Simulation summary

trigonal Ge3As4 in P31c was studied in DFT (LDA), where its formation energy from the elements equals 0.1 eV atom⁻¹.
Within DFT (LDA), trigonal Pt2VS3Se3 in P3m1 (remark: doubtful: it includes the strain energy of another functional's geometry) is found to have a formation energy from the elements of -0.6 eV atom⁻¹.
Within PBE+U, triclinic CoSrNaF6 in P1 is found to have a formation energy from the elements of -3.1 eV atom⁻¹.
half-Heusler BiPtLu in F-43m was studied in DFT-PBE, where its formation energy from the elements equals -0.9 eV atom⁻¹.
Within DFT-PBE, triclinic InMn3HoSe6 in P1 is found to have a formation energy from the elements of -1.0 eV atom⁻¹.
orthorhombic PbZnTa2 in Pmmm was studied in DFT-PBE, where its formation energy from the elements equals 0.4 eV atom⁻¹.
tetragonal SnTiPb2O6 in I4mm was studied in DFT-PBE, where its formation energy from the elements equals -1.9 eV atom⁻¹.
monoclinic ZrSi2Ge3 in Cm was studied in DFT-PBEsol, where its formation energy from the elements equals 0.0 eV atom⁻¹.
CoAgCu2Al6 in P3m1 was studied in DFT-r2SCAN (remark: doubtful: it includes the strain energy of another functional's geometry), where its formation energy from the elements equals -0.2 eV atom⁻¹.
Within DFT-PBE, trigonal AgLi2F3 in P-3m1 is found to have a formation energy from the elements of -2.3 eV atom⁻¹.
Within DFT-PBEsol, hexagonal sodium sulfide in P6_3/mmc is found to have a formation energy from the elements of -1.0 eV atom⁻¹. Experimentally, Na2S (Fm-3m) has a formation enthalpy of -373.2 kJ/mol (298 K).
rhombohedral MoTiLi2O6 in R3 was studied in SCAN (remark: doubtful: it includes the strain energy of another functional's geometry), where its formation energy from the elements equals -2.6 eV atom⁻¹.
Within WC, TiP-type zirconium monoarsenide in P6_3/mmc is found to have a formation energy from the elements of -1.2 eV atom⁻¹.
rhombohedral Co7Mo4Nb2 in R3m was studied in DFT-PBEsol, where its formation energy from the elements equals -0.1 eV atom⁻¹.
hexagonal MgAg4Ge in P-6m2 was studied in DFT-PBE, where its formation energy from the elements equals 0.0 eV atom⁻¹.
Nb5SiC6 in P31m was studied in DFT-r2SCAN, where its formation energy from the elements equals -0.4 eV atom⁻¹.
Within PET-OMat-S (machine-learned potential), Hf2W2CN3 in P-6m2 is found to have a formation energy from the elements of -0.7 eV atom⁻¹.
orthorhombic HgCd2Te3 in C222_1 was studied in DFT-PBE, where its formation energy from the elements equals -0.4 eV atom⁻¹.
orthorhombic VInPb2O6 in Pmm2 was studied in DFT-PBE (remark: doubtful: it includes the strain energy of another functional's geometry), where its formation energy from the elements equals -1.6 eV atom⁻¹.
Within BLYP+D3(BJ)-ATM, monoclinic ScLa3O6 in Cm is found to have a formation energy from the elements of -3.7 eV atom⁻¹.
Within DFT-PBEsol, tetragonal LaGeAs in I-4m2 (remark: doubtful: it includes the strain energy of another functional's geometry) is found to have a formation energy from the elements of -0.8 eV atom⁻¹.
orthorhombic Pb5C4Ge in Imm2 was studied in DFT-r2SCAN, where its formation energy from the elements equals 1.2 eV atom⁻¹.
Within DFT-PBE, monoclinic Pb3N2P2 in Pm is found to have a formation energy from the elements of 0.7 eV atom⁻¹.
hexagonal Mo2SnTaSe8 in P-6m2 was studied in PET-OMat-S (machine-learned potential) (remark: doubtful: it includes the strain energy of another functional's geometry), where its formation energy from the elements equals -0.5 eV atom⁻¹.
Within DFT-PBE, L12 MnPt3 in Pm-3m is found to have a formation energy from the elements of -0.3 eV atom⁻¹.
monoclinic Al3CoIr2 in C2/m was studied in DFT-PBE (remark: doubtful: it includes the strain energy of another functional's geometry), where its formation energy from the elements equals -0.9 eV atom⁻¹.
Within DFT-r2SCAN, cubic SnSi3Ge4 in P-43m is found to have a formation energy from the elements of 0.1 eV atom⁻¹.
orthorhombic SnSiO4 in Imm2 was studied in DFT-PBE, where its formation energy from the elements equals -1.9 eV atom⁻¹.
tetragonal TiHfGe2O8 in I-4 was studied in DFT-PBEsol, where its formation energy from the elements equals -2.5 eV atom⁻¹.
orthorhombic AlCuTa in Cmmm was studied in DFT-PBEsol, where its formation energy from the elements equals -0.1 eV atom⁻¹.
Within DFT (LDA), a 2D sheet of HfSnS2Se2 (remark: doubtful: it includes the strain energy of another functional's geometry) is found to have a formation energy from the elements of -0.9 eV atom⁻¹.
Within DFT-PBEsol, tetragonal Ga2InYN4 in I-4 is found to have a formation energy from the elements of -0.6 eV atom⁻¹.